film of Rh on O-terminated diamond (001) by r2SCAN with HSE06 band edges (remark: this method failed its lab check) → electron barrier height 1.91 eV, hole barrier height 3.39 eV
hexagonal La (0001)/LiTaO3 (11-20) Schottky contact by r2SCAN+rVV10 with HSE06 band edges (remark: this method failed a lab check: a barrier's change between two metals on one substrate) → electron barrier height 0.52 eV, hole barrier height 4.73 eV
Fm-3m K2SiF6(110) on Fd-3m Co3O4(110) by r2SCAN+rVV10 with HSE06 band edges → valence-band offset (K2SiF6 minus Co3O4) -4.34 eV, conduction-band offset (K2SiF6 minus Co3O4) 2.66 eV
Sb in place of Si at the interface of TiN(001) on Si(001), 1.35×10¹⁴ per cm² by r2SCAN (remark: a nearly equal site gives another shift; a lone dopant may differ; an idealized interface; this method failed its lab check) → ΔE vs. main interface site (Si site, Si interior) 1.27 eV, substitutional impurity energy in the seventh atomic plane of silicon, referenced to the principal interface site 1.11 eV, site energy when replacing a host atom in the third silicon atomic layer, with the main interface site taken as zero 0.60 eV, relative energy E_rel on a lattice site in the 1st atomic plane of Si (main interface site taken as zero) 0.00 eV
Pmmn Cu3Al(001) on Pm-3m ThTe(110) by r2SCAN+rVV10 → interfacial work of separation 2.10 J/m^2, smallest cross-interface atomic separation 2.65 angstrom, V_CPD 2.15 eV
Ga0.125In0.875Sb/Mg0.875Zn0.125Te interface, strained to Ga0.125In0.875Sb (110) by HSE06 + SOC (remark: a layer has next to no gap) → valence-band offset (Ga0.125In0.875Sb minus Mg0.875Zn0.125Te) 1.406 eV, computed band gap Eg of Ga0.125In0.875Sb 0.049 eV, computed band gap Eg of Mg0.875Zn0.125Te 2.727 eV
film of PdSi on Si (110), with Au segregation by r2SCAN with HSE06 band edges (remark: this method failed its lab check) → electron barrier height 0.65 eV, hole barrier height 0.47 eV
Nb2Se (100)/SiC2N4 (110) Schottky contact by r2SCAN+rVV10 with HSE06 band edges (remark: this method failed a lab check: a barrier's change between two metals on one substrate) → electron barrier height 2.41 eV, hole barrier height 3.15 eV
film of PdSi on Si (111), with P segregation by r2SCAN with HSE06 band edges (remark: this method failed its lab check) → electron barrier height 0.78 eV, hole barrier height 0.34 eV
BaO (001)–W (110) interface by r2SCAN+rVV10 (remark: this method failed a lab check: a work of adhesion's change between two substrates) → interfacial work of separation 1.40 J/m^2, metal–substrate work of adhesion Wa (not exceeding 2σ_metal) 1.40 J/m^2, contact angle (CA) 130 degrees
RbNdS2 (0001) on a Cu2ZnSiS4 (010) substrate by r2SCAN+rVV10 → interfacial work of separation 0.18 J/m^2, smallest cross-interface atomic separation 3.34 angstrom, interfacial dipole shift -1.03 eV
film of LaCo5 on α-Ga2O3 (0001) by r2SCAN with HSE06 band edges (remark: this method failed its lab check) → electron barrier height 0.78 eV, hole barrier height 3.84 eV